DFT results

* Au₂Cu₃ in C2/m: r²SCAN volume 14 Å³ per atom
* MgTa₂S₄ in Imm2, at 8 GPa: HSE calculated smallest direct gap 0.924 eV
* Ta₅W₄Co in P4/mmm: GGA-PBEsol calculated band gap 0.0 eV
* RbV2S2O in P4/mmm, on the lattice of CsV2S2O: HSE calculated band gap 0.0 eV